Calculated properties

When LaYGeI₂ (R3m) is calculated with PET-OMAD-S+D3(BJ) (machine-learned potential) (remark: without LO-TO splitting), the top zone-centre optical mode is 206 cm-1.
When the (112̄0) surface of CuPt-ordered InAlP₂ (4.0-Å-thick slab) is calculated with rVV10, the electron affinity is 3.80 eV.
When Sn substituting for Sb in pyrite-type PtSb2 (Pa-3) (1 in 16) is calculated with DFT-PBE, the cell length a is 6.549 angstrom, the doped-site bond distance d_avg, averaged over the 4 nearest neighbours is 2.759 angstrom and the lattice volume change on a per-atom basis is 0.098 %.
We ran DFT (r2SCAN) on a (101̄0) surface slab of Sr (thickness ≈ 11 Å, Pb substituted for the outermost Sr) and found that its WF is 3.12 eV.